Computed values

formula & space group & case & method & remark & result \\
\hline
HfSnMoTe6 & P-3 & no spin & r²SCAN+rVV10 & - & density 7.05 g/cm³; cohesive energy 3.93 eV/atom; states at Fermi level 0.135 per eV per atom \\
rhombohedral Ca₃SiSe₅ & No. 166 & - & r²SCAN & - & computed least direct gap 1.71 eV \\
BaSc2O4 & C2/c & - & r²SCAN & - & density 4.94 g/cm³; energy above competing phases -1 meV/atom; cohesive energy 6.65 eV/atom \\
rhombohedral BeMgTe₂ & No. 160 & - & r²SCAN+rVV10 & - & net moment 0.00 μB/atom \\
orthorhombic MnVLaB₆ & No. 44 & (011)-oriented surface & r²SCAN & - & surface energy 2.36 J/m2 \\
rhombohedral NiLaKN₂ & No. 166 & - & r²SCAN & - & volume 22.0 Å³/atom \\
monoclinic FeSb₃O₆ & No. 9 & - & r²SCAN+U+rVV10 & - & computed least direct gap 2.37 eV \\
orthorhombic NbCuCs₂S₄ & No. 44 & - & r²SCAN & - & energy to give off solid S 1.33 eV per S atom; mass that the first step gives off as S 4.7 % \\
triclinic Sn₂Cu₂O₅ & No. 1 & - & r²SCAN+rVV10 & - & density 7.11 g/cm³; energy above competing phases 66 meV/atom; cohesive energy 4.69 eV/atom \\
monoclinic Al₂Ga₃Fe₆Nb & No. 10 & - & r²SCAN & - & net moment 0.00 μB/atom \\
rhombohedral AlCo₈Si₄ & No. 166 & - & r²SCAN & - & volume 10.6 Å³/atom \\
monoclinic NbInF₈ & No. 13 & - & r²SCAN+rVV10 & - & density 4.29 g/cm³; energy above competing phases 25 meV/atom; cohesive energy 4.78 eV/atom \\
orthorhombic AlCoCr₄B₄ & No. 25 & (001)-oriented surface & r²SCAN & - & surface energy 2.15 J/m2 \\
triclinic Cs₈CrO₅N₉F & No. 1 & (11̄1)-oriented surface, nonmagnetic calculation & r²SCAN+rVV10 & may be polar & surface energy 0.30 J/m2 \\
triclinic Ge₃MoN₃ & No. 2 & - & r²SCAN & - & energy of formation -0.19 eV/atom \\
trigonal InGeSb & No. 143 & - & r²SCAN+rVV10 & - & density 5.62 g/cm³; energy above competing phases 46 meV/atom; cohesive energy 3.26 eV/atom; states at Fermi level 0.06 per eV per atom \\
orthorhombic Al₄LaSi₃ & No. 63 & - & r²SCAN & - & net moment 0.00 μB/atom \\
CuGa2Si2 & P63/mmc & - & r²SCAN & - & net moment 0.00 μB/atom \\
NaTiHg & P4/nmm & - & r²SCAN & - & largest atomic moment 0.83 μB; magnetisation 0.00 T; size of the spin polarisation at Fermi level 0.00 %; lead of parallel spins over the best other order -33 meV per magnetic atom \\
HgGeTe2 & R-3m & - & HSE06 & - & computed band gap 0.00 eV \\
monoclinic ordered In₀.₅Al₁.₅O₃ & No. 14 & - & r²SCAN & - & volume 10.8 Å³/atom \\
monoclinic AlLaSiS₅ & No. 14 & - & r²SCAN+rVV10 & - & volume 21.5 Å³/atom \\
ZrNb3Mn4Sb4 & P-43m & - & PBEsol & - & bulk modulus 147 GPa \\
orthorhombic Sc₃O₄ & No. 62 & - & r²SCAN & - & net moment 0.00 μB/atom \\